* Pb6Sn2Se5Te2S in Pm: r2SCAN meta-GGA (remark: doubtful: it includes the strain energy of another functional's geometry) ΔH_mix relative to Sn2Pb6Se5Te3 (Pm) and Sn2Pb6Se5S3 (Pm) 11.20 meV atom⁻¹